First-principles data

Within TPSS, Mg2Co3O5 (Imm2) (remark: doubtful) is found to have a net magnetization of 0.30 μ_B/atom. fcc copper (at 3 GPa) was studied in LAK, where its calculated bandgap energy equals 0.00 eV. When Cu (Fm-3m) at ambient pressure is measured, the band gap is 0 eV (a metal, no gap). InGaSb2 (P3m1, no. 156) was studied in PBE0 (remark: doubtful: the step to a band edge, which was taken from another method's bands, may not hold here), where its calculated Eg (direct) equals 0.195 eV. Experimentally, Ga0.5In0.5Sb (alloy, F-43m) has a band gap of 0.43 eV. Cd5S2SeTe2 (I-4m2, no. 119) was studied in DFT (LDA), where its atomic volume equals 27.5 A^3/atom. Ga5AlN6 (P31m) (+1.5% biaxial strain in the (0001) plane) was studied in DFT-PBE, where its length of lattice vector a equals 5.630 Å, its c equals 5.175 Å, its ρ_calc equals 5.374 g/cm^3, its mean distance to the closest neighbouring atom equals 1.954 Å, its d_min(N–first shell) equals 1.913 Å and its maximum first-shell bond length around nitrogen equals 1.995 Å. Al6PAs5 (Pm) (-4.5% biaxial strain in the (001) plane, other dimensions held) was studied in rSCAN, where its conduction-band effective mass equals 0.29 m_e. Mg5S4Se (R3m, no. 160) was studied in PET-OMat-S (machine-learned potential), where its atomic volume equals 23.8 A^3/atom. Pb3HfZr2O9 (P4/mmm, no. 123) was studied in HSE06@PBE, where its calculated Eg (direct) equals 3.506 eV.